DFT (PBEsol) run on 4H-carborundum (P6₃mc), Naᵢ, 4H structure, net charge +1 (remark: from a small supercell, whose images affect the defect strongly) finished: separation between the sodium atom and each of its 3 nearest carbon atoms = 2.08 angstrom, harmonic sodium–carbon stretch constant for the 3 closest carbon atoms = 7.9 eV/Å², separation between the sodium atom and each of its 3 nearest silicon atoms = 2.19 angstrom, harmonic sodium–silicon stretch constant for the 3 closest silicon atoms = 10.0 eV/Å², sodium–carbon separation for the 4th to 6th closest neighbouring carbon atoms = 2.37 angstrom, bond-stretching force constant k between Na and its 4th through 6th closest C atoms = 1.8 eV/Å²
DFT (PBEsol) run on cubic diamond (carbon), Naᵢ, net charge +1 e (remark: from a small supercell, whose images affect the defect strongly) finished: separation between the sodium atom and each of its 4 nearest carbon atoms = 1.72 angstrom, harmonic sodium–carbon stretch constant for the 4 closest carbon atoms = 27.9 eV/Å², sodium–carbon separation for the 5th to 10th closest neighbouring carbon atoms = 1.90 angstrom, bond-stretching force constant k between Na and its 5th through 10th closest C atoms = 15.0 eV/Å²